{"compound": "PdSe2", "space_group": "Pa-3", "method": "optB86b-vdW", "density of states within about 0.4 eV of the Fermi energy [states/eV per atom]": 0.591}
{"compound": "Nb₂SnWS₄Se₄", "space_group": "#25", "method": "DFT (r2SCAN)", "density of states within about 0.4 eV of the Fermi energy [states/eV per atom]": 0.409}
{"compound": "CSi₇", "space_group": "#115", "method": "DFT-PBE", "density of states within about 0.4 eV of the Fermi energy [states/eV per atom]": 0.061}
{"compound": "Au₄In₇Sb", "space_group": "#38", "method": "DFT-PBEsol", "density of states within about 0.4 eV of the Fermi energy [states/eV per atom]": 0.353}
{"compound": "Ge₃C", "space_group": "#156", "system": "neutral interstitial Ge (Geᵢ), 32-atom cell", "method": "DFT (LDA)", "density of states within about 0.4 eV of the Fermi energy [states/eV per atom]": 0.200}
{"compound": "YPtCu₄", "space_group": "#216", "method": "DFT-PBEsol", "density of states within about 0.4 eV of the Fermi energy [states/eV per atom]": 0.477}
{"compound": "Zr₃CN₂", "space_group": "#139", "system": "Cl incorporated on the N sublattice (Cl_N), 1 in 10", "method": "DFT-PBEsol", "density of states within about 0.4 eV of the Fermi energy [states/eV per atom]": 0.272}
{"compound": "AgCu₂Sn", "space_group": "#31", "method": "DFT (r2SCAN)", "density of states within about 0.4 eV of the Fermi energy [states/eV per atom]": 0.255}
{"compound": "W₃Ge₂Si₄", "space_group": "#42", "system": "neutral missing W atom (v_W) (next to 2 Ge and 8 Si), 27-atom cell", "method": "vdW-DF", "density of states within about 0.4 eV of the Fermi energy [states/eV per atom]": 0.192}
{"compound": "GeSi3C3Sn", "space_group": "Pmm2", "method": "DFT (r2SCAN)", "density of states within about 0.4 eV of the Fermi energy [states/eV per atom]": 0.082}
{"compound": "Ga4NAs3", "space_group": "Cm", "method": "DFT (r2SCAN)", "density of states within about 0.4 eV of the Fermi energy [states/eV per atom]": 0.051}
{"compound": "maldonite (Au₂Bi)", "system": "neutral missing Bi atom (v_Bi), 24-atom cell", "method": "DFT (r2SCAN)", "density of states within about 0.4 eV of the Fermi energy [states/eV per atom]": 0.321}
{"compound": "Ti₃CN₂", "space_group": "#164", "method": "SCAN", "density of states within about 0.4 eV of the Fermi energy [states/eV per atom]": 0.351}
{"compound": "NbW₂ReS₈", "space_group": "#25", "system": "Mo incorporated on the W sublattice (Mo_W) (site 2 of 2), 1 in 4", "method": "vdW-DF-C09", "density of states within about 0.4 eV of the Fermi energy [states/eV per atom]": 0.340}
{"compound": "Zr₂TaNb₅N₅", "space_group": "#25", "system": "neutral missing N atom (v_N) (site 4 of 5), 26-atom cell", "method": "r2SCAN+SOC", "density of states within about 0.4 eV of the Fermi energy [states/eV per atom]": 0.569}
{"compound": "Se", "space_group": "Pm-3m", "method": "DFT-PBEsol", "density of states within about 0.4 eV of the Fermi energy [states/eV per atom]": 0.500}
{"compound": "SnPt₃S₂Se₆", "space_group": "#156", "system": "neutral missing Pt atom (v_Pt) (site 1 of 3), 36-atom cell", "method": "optB88-vdW", "remark": "doubtful", "density of states within about 0.4 eV of the Fermi energy [states/eV per atom]": 0.332}
{"compound": "SrBaNb2O6", "space_group": "P4/mmm", "method": "DFT (r2SCAN)", "density of states within about 0.4 eV of the Fermi energy [states/eV per atom]": 0.234}
{"compound": "SrAg₂Si₂", "space_group": "#139", "system": "neutral interstitial Si (Siᵢ), 25-atom cell", "method": "DFT (r2SCAN)", "density of states within about 0.4 eV of the Fermi energy [states/eV per atom]": 0.235}
{"compound": "W₃AlC₂", "space_group": "#194", "system": "In incorporated on the Al sublattice (In_Al), 25% In", "method": "DFT-PBEsol", "density of states within about 0.4 eV of the Fermi energy [states/eV per atom]": 0.611}
{"compound": "ordered Ta₀.₅Nb₀.₅C", "space_group": "#187", "system": "under +1.5% of biaxial strain in the (0001) plane", "method": "TPSS", "density of states within about 0.4 eV of the Fermi energy [states/eV per atom]": 0.783}
{"compound": "TaWSi₄", "space_group": "#65", "method": "DFT (r2SCAN)", "density of states within about 0.4 eV of the Fermi energy [states/eV per atom]": 0.234}
{"compound": "AuSb₂", "space_group": "#205", "method": "DFT-PBEsol", "density of states within about 0.4 eV of the Fermi energy [states/eV per atom]": 0.432}
{"compound": "InGa₂P₂Sb", "space_group": "#156", "method": "DFT-PBEsol", "remark": "doubtful", "density of states within about 0.4 eV of the Fermi energy [states/eV per atom]": 0.150}
{"compound": "ZrCo₆Si₅Ge", "space_group": "#183", "method": "r2SCAN+rVV10", "remark": "doubtful: the average over energy may be far from the value at the Fermi level itself, and can even change the other way", "density of states within about 0.4 eV of the Fermi energy [states/eV per atom]": 0.514}
{"compound": "SrAl₂Si₂", "space_group": "#164", "system": "In incorporated on the Si sublattice (In_Si), 1 in 12", "method": "DFT-PBE", "density of states within about 0.4 eV of the Fermi energy [states/eV per atom]": 0.194}
{"compound": "face-centered cubic Au", "system": "neutral vacancy (v_Au), 27-atom cell", "method": "DFT-PBE", "remark": "doubtful", "density of states within about 0.4 eV of the Fermi energy [states/eV per atom]": 0.260}
{"compound": "NbSnS₂Se₂", "space_group": "#10", "method": "DFT-PBE", "density of states within about 0.4 eV of the Fermi energy [states/eV per atom]": 0.383}
{"compound": "ordered Sn₀.₂₅Ge₀.₃₇₅Si₀.₃₇₅", "space_group": "#6", "system": "neutral Ge antisite on the Sn site (Ge_Sn) (site 1 of 2), 32-atom cell", "method": "DFT (r2SCAN)", "density of states within about 0.4 eV of the Fermi energy [states/eV per atom]": 0.054}
{"compound": "ScTaB₄", "space_group": "#47", "system": "P incorporated on the B sublattice (P_B) (site 1 of 2), 25% P", "method": "DFT-PBE", "density of states within about 0.4 eV of the Fermi energy [states/eV per atom]": 0.388}
{"compound": "NaZnSb", "space_group": "#129", "system": "Ga incorporated on the Zn sublattice (Ga_Zn), 1 in 8", "method": "DFT-PBEsol", "density of states within about 0.4 eV of the Fermi energy [states/eV per atom]": 0.122}
{"compound": "HfNbTi₂O₈", "space_group": "#47", "system": "neutral missing O atom (v_O) (next to 2 Nb and 1 Ti), 36-atom cell", "method": "AM05", "density of states within about 0.4 eV of the Fermi energy [states/eV per atom]": 0.294}